Simulation summary

We ran r2SCAN+rVV10 on the band of the scissor of NH2 bonded to Mo and N (one mode per cell) at the reacting site after the step N2H4 → NHNH2* + H* (N2H4 dissociates at a bond to H) on Mo(110)-(2×1)-O with O in threefold hollows at half-monolayer coverage (1.1 nm² supercell) (remark: not checked against measurements; the product may have lower forms) and found that its IR intensity per cell from the dynamic dipole normal to the surface is 18 km/mol. We ran r2SCAN+rVV10 on the band of the symmetric Si-Cl stretch of Cl bonded to Si (one mode per cell) at the reacting site before the step O-H* + O-SiCl3* → (O)2SiCl2* + HCl (earlier: SiCl4 binds at O-H and loses Cl as HCl) on a-SiO₂ surface at a coverage of 4.1 OH/nm² (1.5 nm² supercell) (remark: not checked against measurements; one small patch, and a learned potential made the glass; less sure, as it couples to atoms that were held) and found that its IR intensity per cell from the dynamic dipole normal to the surface is 15 km/mol. When the band of the symmetric C-H stretch of CH2 bonded to C and N (mixed with the symmetric C-H stretch of CH3 bonded to N; one mode per cell) at the reacting site before the step N-Hf(NH2)(NEtMe)2* + NH3 → N-Hf(NH2)2(NEtMe)* + HNEtMe (earlier: Hf(NEtMe)4 binds at N-H and loses NEtMe as HNEtMe, then NH3 replaces the grafted group's NEtMe with NH2, releasing HNEtMe) on β-phase Si₃N₄ (0001) surface with areal densities of 6.0 NH₂/nm² and 6.0 NH/nm² (1.5 nm² supercell) is calculated with r2SCAN+rVV10 (remark: not checked against measurements), the IR intensity per cell from the dynamic dipole normal to the surface is 6.4 km/mol. When the band of the bend of SiH bonded to Si (one mode per cell) at the reacting site after the step Si2H5* → SiH* + SiH4(g) (at two bonded surface atoms (Si-Si2H5 and Si-H)) on otherwise H-covered Si(110) (1.3 nm² cell) is calculated with rev-vdW-DF2 (remark: not checked against measurements; the product may have lower forms), the IR intensity per cell from the dynamic dipole normal to the surface is 0.4 km/mol. We ran rev-vdW-DF2 on the band of the S-H stretch of weakly hydrogen-bonded SH bonded to Ge (one mode per cell) at the reacting site before the step S-H* + HfCl4 → S-HfCl3* + HCl on 2×1-reconstructed (100) face of germanium with each row consisting of identically oriented SH–Ge–Ge–H dimers (1.3 nm² supercell) (remark: not checked against measurements) and found that its IR intensity per cell from the dynamic dipole normal to the surface is 0.1 km/mol. We ran r2SCAN+rVV10 on the band of the Al-Cl stretch of Cl bonded to Al and Ir (one mode per cell) at the reacting site after the step AlCl3 → AlCl2* + Cl* on pristine Ir(111) slab (1.0 nm² supercell) (remark: not checked against measurements; the product may have lower forms) and found that its IR intensity per cell from the dynamic dipole normal to the surface is 6.9 km/mol. We ran r2SCAN+rVV10 on the band of the bend of OH bonded to two Hf (the higher in wavenumber of 2 such; 2 modes per cell) at the reacting site after the step O-H* + MoOCl4 → O-MoOCl3* + HCl on hydroxylated (1̄11) surface of monoclinic HfO₂ with 2.3 terminal OH/nm² and 2.3 bridging OH/nm² (1.3 nm² supercell) (remark: not checked against measurements; other bonds also changed, which the equation doesn't show; the product may have lower forms) and found that its IR intensity per cell from the dynamic dipole normal to the surface is 9.9 km/mol. When the band of the Al-O stretch of OH bonded to Al and Hf (one mode per cell) at the reacting site after the step O-H* + HfCl4 → O-HfCl3* + HCl on amorphous Al2O3 with 7.2 OH per nm² (1.1 nm² cell) is calculated with DFT (PBEsol) (remark: not checked against measurements; one small patch, and a learned potential made the glass; other bonds also changed, which the equation doesn't show; the product may have lower forms), the IR intensity per cell from the dynamic dipole normal to the surface is 11 km/mol. We ran r2SCAN+rVV10 on the band of the antisymmetric C-H stretch of CH3 bonded to Si (the 3rd highest in wavenumber of 3 such; 2 modes per cell) at the reacting site after the step SiMe3(NMe2) → SiMe3* + NMe2* on bare GaN(10-10) (1.0 nm² cell) (remark: not checked against measurements; the product may have lower forms) and found that its IR intensity per cell from the dynamic dipole normal to the surface is 4.7 km/mol. When the band of the twist of SiH2 bonded to two Si (mixed with the wag of SiH2 bonded to two Si; rock of SiH3 bonded to Si; one mode per cell) at the reacting site after the step Si2H6(g) → Si2H5* + H* (at the two atoms of one dimer (bare Si and bare Si)) on clean Si₀.₂₅Ge₀.₇₅(001)-2×1 (2.5 nm² supercell) is calculated with r2SCAN+rVV10 (remark: not checked against measurements; the product may have lower forms), the IR intensity per cell from the dynamic dipole normal to the surface is 2.8 km/mol. When the band of the rock of CH3 bonded to N (mixed with the antisymmetric N-C stretch of CH3 bonded to N; the 3rd highest in wavenumber of 3 such; 2 modes per cell) at the reacting site before the step NMe2* → NMe* + CH3* (earlier: NMe2 is adsorbed alone) on pristine Ru(0001) slab (1.0 nm² supercell) is calculated with r2SCAN+rVV10 (remark: not checked against measurements), the IR intensity per cell from the dynamic dipole normal to the surface is 0.0 km/mol. We ran DFT (PBEsol) on the band of the Zn-O stretch of O bonded to Ga and Zn (mixed with the Ga-O stretch of O bonded to Ga and Zn; one mode per cell) at the reacting site after the step O-H* + O-ZnEt* → (O)2Zn* + C2H6 (earlier: ZnEt2 binds at O-H and loses Et as C2H6) on a-InGaZnO₄ surface at a coverage of 6.9 OH/nm² (1.2 nm² supercell) (remark: not checked against measurements; one small patch, and a learned potential made the glass; the product may have lower forms) and found that its IR intensity per cell from the dynamic dipole normal to the surface is 1.9 km/mol. When the band of the rock of CH3 bonded to Si (the highest in wavenumber of 3 such; 2 modes per cell) at the reacting site after the step SiMe3(NMe2) → SiMe3* + NMe2* on clean MgO(100) (1.4 nm² supercell) is calculated with r2SCAN+rVV10 (remark: not checked against measurements; the product may have lower forms), the IR intensity per cell from the dynamic dipole normal to the surface is 95 km/mol. When the band of the Hf-Cl stretch of Cl bonded to Hf (one mode per cell) at the reacting site after the step HfCl3* → HfCl2* + Cl* (earlier: HfCl4 dissociates at its bond to Cl) on bare m-ZrO₂(1̄11) (1.3 nm² supercell) is calculated with DFT (PBEsol) (remark: not checked against measurements; the product may have lower forms; less sure, as it couples to atoms that were held; rough, from few k-points), the total in-plane IR intensity per cell (both components added) is 110 km/mol. When the band of the antisymmetric N-C stretch of CH3 bonded to N (mixed with the rock of CH3 bonded to N; the 3rd highest in wavenumber of 3 such; 2 modes per cell) at the reacting site after the step Hf(NMe2)4 → Hf(NMe2)3* + NMe2* on clean AlN(101̄0) (0.9 nm² supercell) is calculated with DFT (PBEsol) (remark: not checked against measurements; the product may have lower forms; rough, from few k-points), the total in-plane IR intensity per cell (both components added) is 7.3 km/mol.